| formula | method | remark | result |
|---|---|---|---|
| Pd16S7 (110)/fcc Co (100) | r²SCAN+rVV10 | - | work of separation (WoS) 3.24 J m⁻²; shortest nearest-neighbor distance across the interface 2.36 Å; contact potential difference Φ(film) − Φ(substrate) 0.548 eV |
| Rh2P (110)/CdZnTe2 (100) [zincblende (110)] | r²SCAN+rVV10 | this method failed a lab check: work of separation | work of separation (WoS) 1.29 J m⁻² |
| ZrN (100)/Mg (0001) | r²SCAN+rVV10 | - | work of separation (WoS) 1.29 J m⁻²; shortest nearest-neighbor distance across the interface 2.36 Å; contact potential difference Φ(film) − Φ(substrate) -1.78 eV |
| Fm-3m CaF2(110) on Amm2 BaTiO3(010) | r²SCAN+rVV10 | - | work of separation (WoS) 1.02 J m⁻²; shortest nearest-neighbor distance across the interface 2.23 Å; interface dipole barrier -0.998 eV |
| Pnma BaH2(100) on P63/mmc MoSe2(0001) | r²SCAN+rVV10 | - | work of separation (WoS) 0.379 J m⁻²; shortest nearest-neighbor distance across the interface 2.74 Å; interface dipole barrier -0.281 eV |
| YPt2 (110)/YAlO3 (001) | r²SCAN+rVV10 | this method failed a lab check: work of separation | work of separation (WoS) 2.05 J m⁻² |
| Se (10-10)/ZnF2 (100) | r²SCAN+rVV10 | - | work of separation (WoS) 0.273 J m⁻²; shortest nearest-neighbor distance across the interface 2.76 Å; interface dipole barrier -0.720 eV |
| P63/mmc InSe(0001) on Immm CsO(011) | r²SCAN+rVV10 | - | work of separation (WoS) 0.274 J m⁻²; shortest nearest-neighbor distance across the interface 3.61 Å; interface dipole barrier 2.45 eV |
| PbS (110)/polar orthorhombic ZrO2 (110) | r²SCAN+rVV10 | - | work of separation (WoS) 0.888 J m⁻²; shortest nearest-neighbor distance across the interface 2.32 Å; interface dipole barrier 0.500 eV |
| LaSe (100)/NbB2 (10-11) | r²SCAN+rVV10 | - | work of separation (WoS) 1.98 J m⁻²; shortest nearest-neighbor distance across the interface 2.58 Å; contact potential difference Φ(film) − Φ(substrate) -2.02 eV |
| BiI3 (0001)/In2Ge2O7 (010) | r²SCAN+rVV10 | - | work of separation (WoS) 0.374 J m⁻²; shortest nearest-neighbor distance across the interface 2.93 Å; interface dipole barrier -0.692 eV |
| Bi4Ge3O12 (100)/Si (100), fit 2 | r²SCAN+rVV10 | - | work of separation (WoS) 1.95 J m⁻²; shortest nearest-neighbor distance across the interface 1.64 Å; interface dipole barrier 0.518 eV |